Calculated properties

When a NiAl contact on CdSe(000-1) is calculated with r2SCAN with HSE06 band edges (remark: this method failed a lab check: a barrier's change between two contacts on one III–V crystal; this method failed a lab check: a barrier's change between two nitrides or other such compounds on Si or Ge), the electron barrier is -0.319 eV and the hole barrier is 1.73 eV. When a Cu contact on AlSb(001) is calculated with r2SCAN with HSE06 band edges (remark: this method failed a lab check: a barrier's change between two contacts on one III–V crystal; this method failed a lab check: a barrier's change between two nitrides or other such compounds on Si or Ge), the electron barrier is 0.924 eV and the hole barrier is 0.647 eV. Experiment gives Cu on AlSb a Schottky barrier for holes of 0.44 eV (p-type). We ran r2SCAN+rVV10 with HSE06 band edges on the Y<sub>4</sub>C<sub>5</sub>(010) (Pbam)/Ca<sub>2</sub>Si(001) (Pnma) contact (remark: this method failed a lab check: a barrier's change between two metals on one substrate) and found that its electron barrier is 0.597 eV and its hole barrier is 0.0797 eV. We ran r2SCAN+rVV10 with HSE06 band edges on the PtSe<sub>2</sub>(0001) (P-3m1)/GaN(0001)A (P6<sub>3</sub>mc) contact (remark: this method failed a lab check: a barrier's change between two metals on one substrate) and found that its electron barrier is 0.131 eV and its hole barrier is 3.07 eV. We ran r2SCAN+rVV10 with HSE06 band edges on the NiTe<sub>2</sub>(0001) (P-3m1)/CuAlTe<sub>2</sub>(110) (I-42d) contact (remark: this method failed a lab check: a barrier's change between two metals on one substrate) and found that its electron barrier is 1.52 eV and its hole barrier is 0.586 eV. When Mo(110) on YVO<sub>4</sub>(100) (zircon structure) is calculated with r2SCAN+rVV10 with HSE06 band edges, the electron barrier is 0.353 eV. We ran r2SCAN+rVV10 with HSE06 band edges on the Pd<sub>13</sub>Te<sub>3</sub>(110) (Fd-3m)/KCl(100) (Fm-3m) contact, lattice match 2 (remark: this method failed a lab check: a barrier's change between two metals on one substrate) and found that its electron barrier is 2.79 eV and its hole barrier is 3.80 eV. We ran r2SCAN+rVV10 with HSE06 band edges on the Al(111) (Fm-3m)/Zn<sub>2</sub>SiO<sub>4</sub>(21-31) (R-3) contact, lattice match 3 (remark: this method failed a lab check: a barrier's change between two metals on one substrate) and found that its electron barrier is 0.818 eV and its hole barrier is 4.03 eV.